Computed values

1. clean Si(001) 2×1, reaction Si2H6(g) → Si2H5* + H* (dissociative adsorption) at facing atoms of two dimer rows (bare Si and bare Si), 2.36 nm² surface cell: r2SCAN+rVV10 (remark: the saddle may be that of another motion) TS distance between the two Si atoms that become bonded 3.57 Å, d(H–Si) at the TS (bond formed) 1.77 Å, TS bond length of the Si–H bond that is cleaved 1.58 Å, lower bound on the imaginary mode frequency at the first-order saddle point 52 1/cm